DFT results

Formula; Case; Functional; Remark; Result
an isolated pair of neutral B and Kr atoms; lowest electronic state found, relative to the separate atoms; scalar-relativistic PBE0; not checked against measurements; "interatomic potential at 1.5 Å 5.660 eV; interatomic potential at 1.6 Å 3.929 eV; interatomic potential at 1.8 Å 1.982 eV; interatomic potential at 2 Å 1.025 eV; interatomic potential at 2.2 Å 0.520 eV; interatomic potential at 2.4 Å 0.249 eV"
isolated neutral C–I diatomic system; pair energy minus the sum of the isolated-atom energies, lowest state found; scalar-relativistic LDA; not checked against measurements; "interatomic potential at 1.8 Å -3.643 eV; interatomic potential at 2 Å -4.152 eV"
an isolated pair of neutral Cl and As atoms; lowest electronic state found, relative to the separate atoms; scalar-relativistic MP2; not checked against measurements; "interatomic potential at 1.5 Å 7.390 eV; interatomic potential at 1.6 Å 3.057 eV; interatomic potential at 1.8 Å -1.328 eV; interatomic potential at 2 Å -2.774 eV"
isolated neutral Mn–Zn diatomic system; pair energy minus the sum of the isolated-atom energies, lowest state found; scalar-relativistic r2SCAN; not checked against measurements; "interatomic potential at 0.25 Å 8031.2 eV; interatomic potential at 0.3 Å 5200.3 eV; interatomic potential at 0.35 Å 3558.7 eV; interatomic potential at 0.4 Å 2495.7 eV; interatomic potential at 0.45 Å 1715.5 eV; interatomic potential at 0.5 Å 1203.4 eV"